formula  case  method  remark  result
a regular Si-O bond near the interface of SiO2 on Si0.75Ge0.25(001) strained to Si  0.8 Å into the amorphous SiO2 from interface 1, total charge 0, reaction: Si-O + H2O → Si-OH + H-O  RPBE + transition-state theory with a kT/h prefactor  one path at one site in one model; the bonds that change differ from those named; not checked against measurements  lg(kf/s⁻¹), ZPE-corrected, at 125 °C -10.9; lg(kf/s⁻¹), ZPE-corrected, at 400 °C -1.0; log10 of the ZPE-corrected reverse rate constant in s⁻¹ at 125 °C 7.9; log10 of the ZPE-corrected reverse rate constant in s⁻¹ at 400 °C 10.2
vacant O site near the junction of HfSiO₄ with the (001) surface of Si  7.1 Å into the amorphous HfSiO4 from interface 1, the upper (001) face of Si against HfSiO4, total charge 0, reaction: the O vacancy + H2 → 2 H on its cations  RPBE + transition-state theory with a kT/h prefactor  one path at one site in one model; not checked against measurements  lg(kf/s⁻¹), ZPE-corrected, at 125 °C 3.3; lg(kf/s⁻¹), ZPE-corrected, at 400 °C 7.5; log10 of the ZPE-corrected reverse rate constant in s⁻¹ at 125 °C 2.1; log10 of the ZPE-corrected reverse rate constant in s⁻¹ at 400 °C 6.8
near-interface dangling-bond defect on a C atom bonded to three Si atoms, in SiO₂ on the polar (0001)/(000-1) surfaces of 4H-SiC  0.8 Å into the 4H-SiC from interface 2, the C face, (000-1), of 4H-SiC against SiO2, total charge +1, reaction: among the atoms of C-H + H in a bond of the channel, a step that breaks C-H and Si-H and forms C-H and C-Si  HSE06 + transition-state theory with a kT/h prefactor  one path at one site in one model; a more direct path may be much lower; this method missed its lab check  lg(kf/s⁻¹), ZPE-corrected, at 125 °C 3.3; lg(kf/s⁻¹), ZPE-corrected, at 400 °C 7.4
an O vacancy near the interface of amorphous Al2O3 on monolayer MoS2  2.1 Å into the amorphous Al2O3 from interface 1, total charge +1, reaction: H in the O vacancy → the vacancy + H on a nearby anion  HSE06+D3(BJ) + transition-state theory with a kT/h prefactor  one path at one site in one model; an end point may not be fully relaxed; may include a change elsewhere in the stack; not checked against measurements  lg(kf/s⁻¹), ZPE-corrected, at 125 °C -15.9; lg(kf/s⁻¹), ZPE-corrected, at 400 °C -3.9; log10 of the ZPE-corrected reverse rate constant in s⁻¹ at 125 °C -4.7; log10 of the ZPE-corrected reverse rate constant in s⁻¹ at 400 °C 2.7
•Ga≡N3 defect near the HfO₂/GaN(0001) interface  0.7 Å into the GaN from interface 1, the Ga face, (0001), of GaN against HfO2, total charge 0, reaction: Ga-H + H2O → Ga-OH + H2  r2SCAN+rVV10 + transition-state theory with a kT/h prefactor  one path at one site in one model; not checked against measurements  lg(kf/s⁻¹), ZPE-corrected, at 125 °C -1.7; lg(kf/s⁻¹), ZPE-corrected, at 400 °C 4.5; log10 of the ZPE-corrected reverse rate constant in s⁻¹ at 125 °C -2.8; log10 of the ZPE-corrected reverse rate constant in s⁻¹ at 400 °C 3.9
•N≡Ga2Al center near the Si₃N₄ interface with polar Al₀.₂₅Ga₀.₇₅N surfaces  0.9 Å into the Al0.25Ga0.75N from interface 2, the N face, (000-1), of Al0.25Ga0.75N against Si3N4, total charge 0, reaction: N-H + H′2 → N-H′ + HH′  r2SCAN+rVV10 + transition-state theory with a kT/h prefactor  one path at one site in one model; not checked against measurements  lg(kf/s⁻¹), ZPE-corrected, at 125 °C -12.5; lg(kf/s⁻¹), ZPE-corrected, at 400 °C -1.9; log10 of the ZPE-corrected reverse rate constant in s⁻¹ at 125 °C -12.5; log10 of the ZPE-corrected reverse rate constant in s⁻¹ at 400 °C -1.9
regular Al-O bond near the Al₂O₃/4H-SiC(0001) interface  1.3 Å into the amorphous Al2O3 from interface 1, the Si face, (0001), of 4H-SiC against Al2O3, total charge 0, reaction: among the atoms of Al-O + HF, a step that breaks O-H and forms O-H  r2SCAN + transition-state theory with a kT/h prefactor  one path at one site in one model; a more direct path may be much lower; not checked against measurements  lg(kf/s⁻¹), ZPE-corrected, at 125 °C 0.1; lg(kf/s⁻¹), ZPE-corrected, at 400 °C 5.6; log10 of the ZPE-corrected reverse rate constant in s⁻¹ at 125 °C 5.0; log10 of the ZPE-corrected reverse rate constant in s⁻¹ at 400 °C 8.5
N dangling bond (backed by three Ga) near the interface of SiO₂ on the polar faces of GaN  0.9 Å into the GaN from interface 2, the N face, (000-1), of GaN against SiO2, total charge 0, reaction: N-H → bare N + H on a nearby anion  RPBE + transition-state theory with a kT/h prefactor  one path at one site in one model; not checked against measurements  lg(kf/s⁻¹), ZPE-corrected, at 125 °C 1.4; lg(kf/s⁻¹), ZPE-corrected, at 400 °C 6.4
an O vacancy near the interface of orthorhombic Hf0.5Zr0.5O2(100) on amorphous Al2O3  5.9 Å into the orthorhombic Hf0.5Zr0.5O2 from interface 1, total charge +1, reaction: H in the O vacancy → the vacancy + H on a nearby anion  HSE06 + transition-state theory with a kT/h prefactor  one path at one site in one model; not checked against measurements  lg(kf/s⁻¹), ZPE-corrected, at 125 °C -23.7; lg(kf/s⁻¹), ZPE-corrected, at 400 °C -8.5
near-interface N vacancy in Al₂O₃/GaN(0001)  3.5 Å into the GaN from interface 2, the N face, (000-1), of GaN against Al2O3, total charge +2, reaction: H in the N vacancy → the vacancy + H on a nearby anion  r2SCAN + transition-state theory with a kT/h prefactor  one path at one site in one model; not checked against measurements  lg(kf/s⁻¹), ZPE-corrected, at 125 °C -17.1; lg(kf/s⁻¹), ZPE-corrected, at 400 °C -4.6; log10 of the ZPE-corrected reverse rate constant in s⁻¹ at 125 °C -1.4; log10 of the ZPE-corrected reverse rate constant in s⁻¹ at 400 °C 4.7
regular Si–N bond in the interfacial region of Si₃N₄ on Si(001)  0.5 Å into the Si from interface 1, total charge 0, reaction: among the atoms of Si-N + HF, a step that breaks F-H and forms Si-F and N-H  RPBE + transition-state theory with a kT/h prefactor  one path at one site in one model; a more direct path may be much lower; not checked against measurements  lg(kf/s⁻¹), ZPE-corrected, at 125 °C 6.4; lg(kf/s⁻¹), ZPE-corrected, at 400 °C 9.3; log10 of the ZPE-corrected reverse rate constant in s⁻¹ at 125 °C 6.7; log10 of the ZPE-corrected reverse rate constant in s⁻¹ at 400 °C 9.5
an As dangling bond (backed by one As, one Ga and one In) near the interface of Al2O3 on As-terminated In0.5Ga0.5As(001)  1.4 Å into the In0.5Ga0.5As from interface 2, the lower As-terminated (001) face of In0.5Ga0.5As against Al2O3, total charge 0, reaction: among the atoms of As-H + HCl, a step that breaks As-H, As-H and Ga-As and forms As-As and H-H  r2SCAN + transition-state theory with a kT/h prefactor  one path at one site in one model; a more direct path may be much lower; not checked against measurements  lg(kf/s⁻¹), ZPE-corrected, at 125 °C -8.0; lg(kf/s⁻¹), ZPE-corrected, at 400 °C 0.7; log10 of the ZPE-corrected reverse rate constant in s⁻¹ at 125 °C 4.0; log10 of the ZPE-corrected reverse rate constant in s⁻¹ at 400 °C 7.9
•Si≡N3 defect near the Si₃N₄/GaN(11̄00) interface  4.5 Å into the amorphous Si3N4 from interface 1, total charge 0, reaction: Si• + H2 → Si-H + H  r2SCAN+rVV10 + transition-state theory with a kT/h prefactor  one path at one site in one model; the released atom ends up bonded, not free; not checked against measurements  lg(kf/s⁻¹), ZPE-corrected, at 125 °C 9.4; lg(kf/s⁻¹), ZPE-corrected, at 400 °C 11.1
regular Si–O bond in the interfacial region of SiO₂ on Si(001)  0.5 Å into the Si from interface 1, total charge 0, reaction: Si-O + H2O → Si-OH + H-O  HSE06 + transition-state theory with a kT/h prefactor  one path at one site in one model; not checked against measurements  lg(kf/s⁻¹), ZPE-corrected, at 125 °C -5.3; lg(kf/s⁻¹), ZPE-corrected, at 400 °C 2.4; log10 of the ZPE-corrected reverse rate constant in s⁻¹ at 125 °C 4.8; log10 of the ZPE-corrected reverse rate constant in s⁻¹ at 400 °C 8.3
Ge dangling bond backed by two Si and one Ge near the interface of SiO₂ on relaxed Si₀.₅Ge₀.₅(001)  0.5 Å into the Si0.5Ge0.5 from interface 2, total charge 0, reaction: Ge-H → bare Ge + H on a nearby anion  HISS + transition-state theory with a kT/h prefactor  one path at one site in one model; the same calculation in HSE06 missed its lab check  lg(kf/s⁻¹), ZPE-corrected, at 125 °C -13.4; lg(kf/s⁻¹), ZPE-corrected, at 400 °C -2.4
pristine Si-O bond near the interface of a monoclinic HfO₂(001) layer on amorphous SiO₂  0.6 Å into the amorphous SiO2 from interface 1, total charge 0, reaction: Si-O + a free H atom → Si• + H-O  HISS + transition-state theory with a kT/h prefactor  one path at one site in one model; the bonds that change differ from those named; the path may cross electronic states; not checked against measurements  lg(kf/s⁻¹), ZPE-corrected, at 125 °C 4.2; lg(kf/s⁻¹), ZPE-corrected, at 400 °C 8.0; log10 of the ZPE-corrected reverse rate constant in s⁻¹ at 125 °C 10.6; log10 of the ZPE-corrected reverse rate constant in s⁻¹ at 400 °C 11.8
regular Si-O bond near the o-Hf₀.₅Zr₀.₅O₂(100)/a-SiO₂ interface  0.6 Å into the amorphous SiO2 from interface 1, total charge 0, reaction: Si-O + HCl → Si-Cl + H-O  HISS + transition-state theory with a kT/h prefactor  one path at one site in one model; not checked against measurements  lg(kf/s⁻¹), ZPE-corrected, at 125 °C -27.7; lg(kf/s⁻¹), ZPE-corrected, at 400 °C -10.9; log10 of the ZPE-corrected reverse rate constant in s⁻¹ at 125 °C -14.5; log10 of the ZPE-corrected reverse rate constant in s⁻¹ at 400 °C -3.1
a regular Ge-Ge bond near the interface of GeO2 on Ge(001) (model 2)  0.0 Å into the Ge from interface 1, total charge 0, reaction: Ge-Ge + H2 → Ge-H + H-Ge  r2SCAN+rVV10 + transition-state theory with a kT/h prefactor  one path at one site in one model; not checked against measurements  lg(kf/s⁻¹), ZPE-corrected, at 125 °C -13.4; lg(kf/s⁻¹), ZPE-corrected, at 400 °C -2.4; log10 of the ZPE-corrected reverse rate constant in s⁻¹ at 125 °C -6.2; log10 of the ZPE-corrected reverse rate constant in s⁻¹ at 400 °C 1.9
threefold-coordinated Ga atom with one dangling bond and three N neighbours, near the interface between SiO₂ and the polar faces of Al₀.₂₅Ga₀.₇₅N  0.6 Å into the Al0.25Ga0.75N from interface 1, the metal face, (0001), of Al0.25Ga0.75N against SiO2, total charge 0, reaction: Ga-F + H2O → Ga-OH + HF  RPBE + transition-state theory with a kT/h prefactor  one path at one site in one model; not checked against measurements  lg(kf/s⁻¹), ZPE-corrected, at 125 °C 2.8; lg(kf/s⁻¹), ZPE-corrected, at 400 °C 7.1
Si dangling bond with two Si and one O back bonds near the Si(001)/Al₂O₃ interface  0.6 Å into the Si from interface 2, the lower (001) face of Si against Al2O3, total charge 0, reaction: Si-H + H′2 → Si-H′ + HH′  r2SCAN+rVV10 + transition-state theory with a kT/h prefactor  one path at one site in one model; the same calculation in HSE06 missed its lab check  lg(kf/s⁻¹), ZPE-corrected, at 125 °C -11.2; lg(kf/s⁻¹), ZPE-corrected, at 400 °C -1.1; log10 of the ZPE-corrected reverse rate constant in s⁻¹ at 125 °C -11.1; log10 of the ZPE-corrected reverse rate constant in s⁻¹ at 400 °C -1.1
normal Al-O bond near the interface of a-Al₂O₃ on a-SiO₂  0.1 Å into the amorphous Al2O3 from interface 2, total charge 0, reaction: Al-O + H2 → Al-H + H-O  HSE06 + transition-state theory with a kT/h prefactor  one path at one site in one model; the bonds that change differ from those named; more than one step, with one saddle converged; not checked against measurements  lg(kf/s⁻¹), ZPE-corrected, at 125 °C -10.6; lg(kf/s⁻¹), ZPE-corrected, at 400 °C -0.8; log10 of the ZPE-corrected reverse rate constant in s⁻¹ at 125 °C -0.3; log10 of the ZPE-corrected reverse rate constant in s⁻¹ at 400 °C 5.3
V_O near the interface of amorphous SiO₂ deposited on monolayer MoS₂  4.5 Å into the amorphous SiO2 from interface 1, total charge +1, reaction: Si-H-Si → Si-Si + H on a nearby anion  HSE06+D3(BJ) + transition-state theory with a kT/h prefactor  one path at one site in one model; not checked against measurements  lg(kf/s⁻¹), ZPE-corrected, at 125 °C -12.0; lg(kf/s⁻¹), ZPE-corrected, at 400 °C -1.6
an O vacancy near the interface of HfO2 on Ge(001)  0.4 Å into the amorphous HfO2 from interface 1, the upper (001) face of Ge against HfO2, total charge 0, reaction: the O vacancy + H2 → 2 H on its cations  r2SCAN+rVV10 + transition-state theory with a kT/h prefactor  one path at one site in one model; the bonds that change differ from those named; not checked against measurements  lg(kf/s⁻¹), ZPE-corrected, at 125 °C -3.2; lg(kf/s⁻¹), ZPE-corrected, at 400 °C 3.6; log10 of the ZPE-corrected reverse rate constant in s⁻¹ at 125 °C -9.2; log10 of the ZPE-corrected reverse rate constant in s⁻¹ at 400 °C 0.0
an O vacancy near the interface of SiO2 on relaxed Si0.25Ge0.75(001)  0.1 Å into the Si0.25Ge0.75 from interface 1, total charge 0, reaction: Si-Si + HF → Si-F + H-Si  HISS + transition-state theory with a kT/h prefactor  one path at one site in one model; an end point may not be fully relaxed; not checked against measurements  lg(kf/s⁻¹), ZPE-corrected, at 125 °C -10.9; lg(kf/s⁻¹), ZPE-corrected, at 400 °C -1.0; log10 of the ZPE-corrected reverse rate constant in s⁻¹ at 125 °C -11.7; log10 of the ZPE-corrected reverse rate constant in s⁻¹ at 400 °C -1.4